Simulation summary

S at the Σ13 (320)[001] symmetric tilt grain boundary in fcc Cu (one solute atom per 0.69 nm²) was studied in r²SCAN (remark: not checked against measurements), where its ΔE_seg,FS from substitutional bulk Cu, solute in as-cleaved position, negative if bound equals -2.50 eV.